## bare TiN(100) surface, RuO4 adsorbed on a full inhibitor layer of benzotriazole (bound by benzotriazole → C6H4N3* + ½ H2; 5.0 per nm²), 1.78 nm² cell, gas at 10 Pa
transition-state theory on rev-vdW-DF2//r2SCAN+rVV10 results
remark: not checked against measurements; it binds more strongly between the inhibitors; the adsorbed precursor is ionized, so this holds only at about one per cell; with estimated vibrations
log10 of the equilibrium site occupancy (fraction of sites) by the intact molecule at 250 °C, neglecting reactions: -5.9

## a-SiO₂ with a surface OH coverage of 4.1 per nm², tetrakis(dimethylamido)hafnium adsorbed on a full inhibitor layer of butylphosphonic acid (bound by BuPO3H2 + OH* → PC4H10O3* + H2O; 3.4 per nm²), 1.45 nm² cell, gas at 10 Pa
transition-state theory on optB88-vdW//r2SCAN+rVV10 results
remark: not checked against measurements; one patch of a glass that a learned potential made; the slab has a lower form; with estimated vibrations
log10 of the equilibrium site occupancy (fraction of sites) by the intact molecule at 250 °C, neglecting reactions: -6.5

## W (110), bare, tetrakis(dimethylamido)hafnium adsorbed on a full inhibitor layer of 2,2,6,6-tetramethyl-3,5-heptanedione (enol) (bound by Hthd → C11H19O2* + ½ H2; 1.3 per nm²), 1.48 nm² cell, gas at 10 Pa
transition-state theory on r2SCAN+rVV10 results
remark: not checked against measurements; with estimated vibrations
log10 of the equilibrium site occupancy (fraction of sites) by the intact molecule at 250 °C, neglecting reactions: -7.2

## a-Si₃N₄ with 4.3 NH₂/nm² and 4.3 NH/nm², WF6 adsorbed on a full inhibitor layer of acetylacetone (enol) (bound by Hacac + NH2* → C5H7O2* + NH3; 3.4 per nm²), 1.16 nm² cell, gas at 10 Pa
transition-state theory on rev-vdW-DF2//r2SCAN+rVV10 results
remark: not checked against measurements; its electronic state is in doubt; one patch of a glass that a learned potential made; the slab has a lower form; with estimated vibrations
log10 of the equilibrium site occupancy (fraction of sites) by the intact molecule at 400 °C, neglecting reactions: -10.3

## Ru (0001), bare, dicarbonyl(cyclopentadienyl)cobalt adsorbed on a full inhibitor layer of (dimethylamino)trimethylsilane (bound by SiMe3(NMe2) → SiC5H14N* + ½ H2; 1.9 per nm²), 1.57 nm² cell, gas at 10 Pa
transition-state theory on r2SCAN+rVV10 results
remark: not checked against measurements; it binds more strongly between the inhibitors; with estimated vibrations
log10 of the equilibrium site occupancy (fraction of sites) by the intact molecule at 250 °C, neglecting reactions: -9.9

## amorphous HfO2 with 6.7 OH per nm², benzotriazole adsorbed, 1.19 nm² cell, gas at 10 Pa
transition-state theory on rev-vdW-DF2//r2SCAN+rVV10 results
remark: not checked against measurements; one patch of a glass that a learned potential made
log10 of the equilibrium site occupancy (fraction of sites) by the intact molecule at 250 °C, neglecting reactions: -1.8